Calculated properties

- Al(C2H5)I adsorbate on Al/Cu-terminated θ-phase CuAl2(101): rev-vdW-DF2 intramolecular Al–I bond length of the adsorbed species 2.67 Å